Computed values

According to GGA-PBE, ordered Mg₀.₅Zn₀.₅O [Pm] ((001) plane strained biaxially by +1%, remaining dimensions unchanged) has a mean distance to the nearest neighbour of 2.144 Å, a shortest distance from O to its first shell of neighbours of 2.125 Å and a longest distance from O to its first shell of neighbours of 2.196 Å. At the PBE+D3(BJ) level, WMo3S6Se2 [Cm] (at 3 GPa) (remark: doubtful) shows a mean electron mass of 0.49 electron masses. At the GGA-PBEsol level, ordered Hf₀.₅Ti₀.₅S₂ [P4̄m2] shows a lattice constant a of 4.253 Å, a lattice constant c of 6.184 Å, a density of 5.264 g/cm³ and a mean distance to the nearest neighbour of 2.458 Å. According to rev-vdW-DF2, PbSi₇C₄Ge₄ [P3m1] has a lattice constant a of 3.074 Å, a lattice constant c of 30.96 Å, a density of 4.867 g/cm³ and a mean distance to the nearest neighbour of 2.191 Å.